First-principles data

cubic Mn3GeC (Pm-3m, no. 221) by LDA => density of states within about 0.2 eV of the Fermi level 0.656 states/eV per atom, spin polarisation near the Fermi level -36.81 %, largest spin moment on one atom 1.103 μB
VSi4C5 (P3m1) by GGA-PBE => density of states within about 0.2 eV of the Fermi level 0.188 states/eV per atom, spin polarisation near the Fermi level 5.91 %, largest spin moment on one atom 0.709 μB
tetragonal ReMoO6 (P4/mmm, no. 123), uniaxial [100] strain of +2%, laterally clamped by GGA-PBEsol => density of states within about 0.2 eV of the Fermi level 0.160 states/eV per atom, uniaxial stress, positive in tension 11.27 GPa
hexagonal MoVS4 (P-6m2, no. 187), at 1.5 gigapascals by vdW-DF-cx => density of states within about 0.2 eV of the Fermi level 0.347 states/eV per atom, spin polarisation near the Fermi level -34.64 %, largest spin moment on one atom 0.714 μB
hexagonal Ta2TiN3 (P-6m2, no. 187), at 4 gigapascals by WC => density of states within about 0.2 eV of the Fermi level 0.404 states/eV per atom
La2Co2AlAs (P4mm) by WC => density of states within about 0.2 eV of the Fermi level 0.659 states/eV per atom, spin polarisation near the Fermi level 22.97 %, largest spin moment on one atom 0.571 μB
rhombohedral MgCuPI (R3m, no. 160) by LDA => density of states within about 0.2 eV of the Fermi level 0.746 states/eV per atom, mean Fermi velocity 2.988 10⁵ m/s, largest spin moment on one atom 0.000 μB
tetragonal CuGeSe2 (P4mm, no. 99) by rVV10 => density of states within about 0.2 eV of the Fermi level 0.341 states/eV per atom, mean Fermi velocity 6.283 10⁵ m/s